cobalt metal (#194), brittle cleavage along a (0001) sheet of Fe solutes occupying Co lattice sites, 4.78 Fe per nm² or 1 per 4 primitive cells of the plane, neutral cell, cut between atomic planes 1.98 Å apart | RPBE on rescaled PBEsol geometries (remark: the same calculation in PBEsol missed its lab check) | relaxed ΔW_sep per Fe atom (bulk-to-surface E_seg, negative if embrittling): -0.01 eV | relative change in relaxed cleavage energy compared with the pristine crystal: -0.1 %